Task: estimate the r²SCAN result for Rb2CaP2O6 (R-3m, no. 166).
Answer: single-axis rms displacement u_rms (Rb, 0 K) 0.050 Å, single-axis rms displacement u_rms (Ca, 0 K) 0.046 Å, single-axis rms displacement u_rms (P, 0 K) 0.042 Å and single-axis rms displacement u_rms (O, 0 K) 0.065 Å

Task: estimate the r²SCAN result for barium selenate (BaSeO4) (I4_1/a, no. 88).
Answer: single-axis rms displacement u_rms (Ba, 0 K) 0.040 Å, single-axis rms displacement u_rms (Se, 0 K) 0.039 Å and single-axis rms displacement u_rms (O, 0 K) 0.069 Å

Q: What does r²SCAN give for the yttrium germanide YGe (Pnma, no. 62)?
A: The single-axis rms displacement u_rms (Y, 0 K) is 0.038 Å and the single-axis rms displacement u_rms (Ge, 0 K) is 0.041 Å.

Task: estimate the r²SCAN result for Sr3(BO3)P (P6_3/mmc, no. 194).
Answer: single-axis rms displacement u_rms (Sr, 0 K) 0.042 Å, single-axis rms displacement u_rms (B, 0 K) 0.053 Å, single-axis rms displacement u_rms (P, 0 K) 0.056 Å and single-axis rms displacement u_rms (O, 0 K) 0.059 Å

Q: What does r²SCAN give for iridarsenite (iridium diarsenide)?
A: The single-axis rms displacement u_rms (Ir, 0 K) is 0.025 Å and the single-axis rms displacement u_rms (As, 0 K) is 0.034 Å.

Q: What does r²SCAN+rVV10 give for the lanthanum zinc oxide La3ZnO (Imma, no. 74)?
A: The single-axis rms displacement u_rms (La, 0 K) is 0.041 Å, the single-axis rms displacement u_rms (Zn, 0 K) is 0.055 Å and the single-axis rms displacement u_rms (O, 0 K) is 0.061 Å.

Task: estimate the r²SCAN result for the copper germanide Cu7Ge (Fm-3m, no. 225).
Answer: single-axis rms displacement u_rms (Cu, 0 K) 0.044 Å and single-axis rms displacement u_rms (Ge, 0 K) 0.041 Å

Task: estimate the r²SCAN+rVV10 result for the potassium manganese sulfide K2MnS2 (Ibam, no. 72).
Answer: single-axis rms displacement u_rms (K, 0 K) 0.065 Å, single-axis rms displacement u_rms (Mn, 0 K) 0.050 Å and single-axis rms displacement u_rms (S, 0 K) 0.060 Å

Task: estimate the r²SCAN result for CaCuP2O7 (P2_1/c, no. 14).
Answer: single-axis rms displacement u_rms (Ca, 0 K) 0.051 Å, single-axis rms displacement u_rms (Cu, 0 K) 0.041 Å, single-axis rms displacement u_rms (P, 0 K) 0.040 Å and single-axis rms displacement u_rms (O, 0 K) 0.057 Å

Q: What does r²SCAN give for olivine-type lithium magnesium orthophosphate?
A: The single-axis rms displacement u_rms (Li, 0 K) is 0.091 Å, the single-axis rms displacement u_rms (Mg, 0 K) is 0.050 Å, the single-axis rms displacement u_rms (P, 0 K) is 0.039 Å and the single-axis rms displacement u_rms (O, 0 K) is 0.055 Å.

Task: estimate the r²SCAN result for reznitskyite (CaMgVO4F).
Answer: single-axis rms displacement u_rms (Ca, 0 K) 0.056 Å, single-axis rms displacement u_rms (Mg, 0 K) 0.051 Å, single-axis rms displacement u_rms (V, 0 K) 0.038 Å, single-axis rms displacement u_rms (O, 0 K) 0.061 Å and single-axis rms displacement u_rms (F, 0 K) 0.059 Å

Task: estimate the r²SCAN result for lanthanum orthovanadate (LaVO4) (P2_1/c, no. 14).
Answer: single-axis rms displacement u_rms (La, 0 K) 0.035 Å, single-axis rms displacement u_rms (V, 0 K) 0.038 Å and single-axis rms displacement u_rms (O, 0 K) 0.063 Å